{"compound": "Cu3Ag", "space_group": "P63/mmc", "method": "r2SCAN meta-GGA", "volume [Å³ per atom]": 13}
{"compound": "MgZnSiO4", "space_group": "Cm", "method": "MACE-MPA-0+D3(BJ) (machine-learned potential)", "volume [Å³ per atom]": 10}